Calculated properties

| formula | space group | case | functional | result |
|---|---|---|---|---|
| Ba2CaF6 | Immm | (110) surface, ending in F over 2 F | r²SCAN | outer atoms move out from slab middle (F) -0.18 Å |
| Zr6ON | R-3 | (0001) surface, ending in half a plane of O over 3 Zr | r²SCAN | outer atoms move out from slab middle (O) -0.32 Å |
| Bi2 Rh1 | P2$_1$/c | (001) slab, outermost layer Bi, subsurface Bi and Rh | r²SCAN | outer atoms move out from slab middle (Bi) -0.19 Å |
| Cu3Au-type ScIr$_3$ | - | (110) slab, outermost layer half a plane of Ir, subsurface ScIr | r²SCAN | outer atoms move out from slab middle (Ir) -0.21 Å |
| Al2 Ba1 O7 Sb2 | R32 | (0001) slab, outermost layer half a plane of Ba, subsurface 3 O | r²SCAN | outer atoms move out from slab middle (Ba) -0.70 Å |
| Al2 Sm1 Zn2 | I4/mmm | (101) slab, outermost layer Zn, subsurface Al | r²SCAN | outer atoms move out from slab middle (Zn) 0.01 Å |
| hexagonal lanthanum bromide | - | (10$\bar{1}$0) slab, outermost layer Br, subsurface Br and La | r2SCAN+rVV10 | outer atoms move out from slab middle (Br) 0.02 Å |
| Mo1 Sb4 V4 | I4/m | (110) slab, outermost layer Sb, subsurface V | r²SCAN | outer atoms move out from slab middle (Sb) 0.05 Å |